Task: estimate the r2SCAN result for MgIrCuZn (F-43m).
Answer: absorption cross section per unit volume of a small sphere in water from 400 to 700 nm 24 μm²/μm³ and absorption cross section per unit volume of a small sphere in water from 700 to 1350 nm 4.2 μm²/μm³

Q: What does r2SCAN give for Pt5TlAs (P4/mmm)?
A: The absorption cross section per unit volume of a small sphere in water from 400 to 700 nm is 13 μm²/μm³ and the absorption cross section per unit volume of a small sphere in water from 700 to 1350 nm is 2.8 μm²/μm³.

Task: estimate the r2SCAN result for CaPd3 (I4/mmm).
Answer: absorption cross section per unit volume of a small sphere in water from 400 to 700 nm 17 μm²/μm³ and absorption cross section per unit volume of a small sphere in water from 700 to 1350 nm 5.9 μm²/μm³

Task: estimate the r2SCAN result for Th6Mn23-type Y6Fe23 (Fm-3m).
Answer: absorption cross section per unit volume of a small sphere in water from 400 to 700 nm 14 μm²/μm³ and absorption cross section per unit volume of a small sphere in water from 700 to 1350 nm 5.5 μm²/μm³

Q: What does r2SCAN give for Fe2CoNiN (P4/mmm)?
A: The absorption cross section per unit volume of a small sphere in water from 400 to 700 nm is 16 μm²/μm³ and the absorption cross section per unit volume of a small sphere in water from 700 to 1350 nm is 5.8 μm²/μm³.

Q: What does r2SCAN give for Y3Al (Pm-3m)?
A: The absorption cross section per unit volume of a small sphere in water from 400 to 700 nm is 24 μm²/μm³ and the absorption cross section per unit volume of a small sphere in water from 700 to 1350 nm is 3.9 μm²/μm³.

Task: estimate the r2SCAN result for Ho2Ti3Si4 (P4_12_12).
Answer: absorption cross section per unit volume of a small sphere in water from 400 to 700 nm 15 μm²/μm³ and absorption cross section per unit volume of a small sphere in water from 700 to 1350 nm 6.3 μm²/μm³

Q: What does r2SCAN give for Y5HfP6 (C2/m)?
A: The absorption cross section per unit volume of a small sphere in water from 400 to 700 nm is 12 μm²/μm³ and the absorption cross section per unit volume of a small sphere in water from 700 to 1350 nm is 5.1 μm²/μm³.

Task: estimate the r2SCAN result for Ni3Rh (C2/m).
Answer: absorption cross section per unit volume of a small sphere in water from 400 to 700 nm 11 μm²/μm³ and absorption cross section per unit volume of a small sphere in water from 700 to 1350 nm 2.9 μm²/μm³

Task: estimate the r2SCAN+rVV10 result for CaLa2Bi9 (P4/mmm).
Answer: absorption cross section per unit volume of a small sphere in water from 400 to 700 nm 13 μm²/μm³ and absorption cross section per unit volume of a small sphere in water from 700 to 1350 nm 3.4 μm²/μm³

Task: estimate the r2SCAN result for Ba2Ga5Al3 (Ibam).
Answer: absorption cross section per unit volume of a small sphere in water from 400 to 700 nm 10 μm²/μm³ and absorption cross section per unit volume of a small sphere in water from 700 to 1350 nm 4.6 μm²/μm³

Q: What does r2SCAN give for LaRhAu2 (C2/c)?
A: The absorption cross section per unit volume of a small sphere in water from 400 to 700 nm is 14 μm²/μm³ and the absorption cross section per unit volume of a small sphere in water from 700 to 1350 nm is 6.0 μm²/μm³.

Q: What does r2SCAN give for LaHfSn3 (P6_3/mmc)?
A: The absorption cross section per unit volume of a small sphere in water from 400 to 700 nm is 13 μm²/μm³ and the absorption cross section per unit volume of a small sphere in water from 700 to 1350 nm is 4.2 μm²/μm³.

Task: estimate the r2SCAN result for MnRhPtGa (Pmmm).
Answer: absorption cross section per unit volume of a small sphere in water from 400 to 700 nm 14 μm²/μm³ and absorption cross section per unit volume of a small sphere in water from 700 to 1350 nm 5.2 μm²/μm³

Q: What does r2SCAN give for YbPdH3 (Pm-3m)?
A: The absorption cross section per unit volume of a small sphere in water from 400 to 700 nm is 32 μm²/μm³ and the absorption cross section per unit volume of a small sphere in water from 700 to 1350 nm is 16 μm²/μm³.

Task: estimate the r2SCAN result for MgAu6 (P4/mmm).
Answer: absorption cross section per unit volume of a small sphere in water from 400 to 700 nm 27 μm²/μm³ and absorption cross section per unit volume of a small sphere in water from 700 to 1350 nm 3.4 μm²/μm³

Q: What does r2SCAN give for ScCu5Zn2 (P4/mmm)?
A: The absorption cross section per unit volume of a small sphere in water from 400 to 700 nm is 21 μm²/μm³ and the absorption cross section per unit volume of a small sphere in water from 700 to 1350 nm is 4.4 μm²/μm³.

Q: What does r2SCAN+rVV10 give for Au3Sb2Te2 (P-1)?
A: The absorption cross section per unit volume of a small sphere in water from 400 to 700 nm is 14 μm²/μm³ and the absorption cross section per unit volume of a small sphere in water from 700 to 1350 nm is 5.0 μm²/μm³.

Task: estimate the r2SCAN result for Y3MgN (Cmmm).
Answer: absorption cross section per unit volume of a small sphere in water from 400 to 700 nm 21 μm²/μm³ and absorption cross section per unit volume of a small sphere in water from 700 to 1350 nm 7.9 μm²/μm³

Task: estimate the r2SCAN result for Y3IrPdAgIn3 (P-6).
Answer: absorption cross section per unit volume of a small sphere in water from 400 to 700 nm 16 μm²/μm³ and absorption cross section per unit volume of a small sphere in water from 700 to 1350 nm 5.4 μm²/μm³

Task: estimate the r2SCAN+rVV10 result for Y8Ge3PSe3 (R-3m).
Answer: absorption cross section per unit volume of a small sphere in water from 400 to 700 nm 16 μm²/μm³ and absorption cross section per unit volume of a small sphere in water from 700 to 1350 nm 7.2 μm²/μm³

Q: What does r2SCAN give for Pd6InGe (P4/mmm)?
A: The absorption cross section per unit volume of a small sphere in water from 400 to 700 nm is 12 μm²/μm³ and the absorption cross section per unit volume of a small sphere in water from 700 to 1350 nm is 3.1 μm²/μm³.

Task: estimate the r2SCAN result for Sc8CN3S3 (R-3m).
Answer: absorption cross section per unit volume of a small sphere in water from 400 to 700 nm 16 μm²/μm³ and absorption cross section per unit volume of a small sphere in water from 700 to 1350 nm 16 μm²/μm³

Q: What does r2SCAN give for LaNiCuGaSn (P4/nmm)?
A: The absorption cross section per unit volume of a small sphere in water from 400 to 700 nm is 20 μm²/μm³ and the absorption cross section per unit volume of a small sphere in water from 700 to 1350 nm is 6.3 μm²/μm³.